L21 AlRu2Nb, Co replacing Ru, sublattice concentration 1/16 by DFT-LDA (remark: doubtful: it includes the strain energy of another functional's geometry) => substitutional energy 0.68 eV
Fe2Y3Ge7 in P2/m, #10, Sb replacing Ge (site 4 of 4), sublattice concentration 1/14 by mBEEF (remark: doubtful: it includes the strain energy of another functional's geometry) => substitutional energy 0.28 eV